Computed values

| crystal | symmetry | case | method | heat of formation [eV/atom] |
|---|---|---|---|---|
| Mg₈Hg₇Zn₁₆SnS₃₂ | #111 | - | r2SCANh | -1.0 |
| LiSi₃P₃ | #55 | - | DFT-r2SCAN | -0.3 |
| Ti₃TaIn₂ | #123 | - | r2SCAN+rVV10 | -0.2 |
| Zr4PdGa | I422 | - | DFT-r2SCAN | -0.5 |
| Tl4V2O7 | P-3m1 | - | DFT-r2SCAN | -1.9 |
| kesterite-type Li₂CuPS₄ | - | - | DFT-r2SCAN | -0.8 |
| Fe₃Pd₅ | #65 | - | DFT-r2SCAN | -0.1 |
| SrCu2Ge2 | I4/mmm | - | DFT-r2SCAN | -0.4 |
| Cu24Ti3Mo4TcSe32 | I-42m | - | DFT-r2SCAN | -0.5 |
| Ti₅TaC₅ | #8 | - | DFT-r2SCAN | -1.0 |
| Sc₂₄Rh₈CO₇ | #10 | nonmagnetic calculation | DFT-r2SCAN | -1.6 |
| ErInTe₂ | #166 | - | r2SCAN+rVV10 | -1.1 |
| ordered Zr₀.₈₇₅Ti₀.₁₂₅OSe | #146 | - | r2SCANh | -2.6 |
| HfTi₃CN₃ | #221 | - | DFT-r2SCAN | -1.7 |
| Mn₂ZnN | #63 | - | DFT-r2SCAN | -0.4 |
| GeNb2Te4 | P21/c | - | r2SCAN+D4 | -0.6 |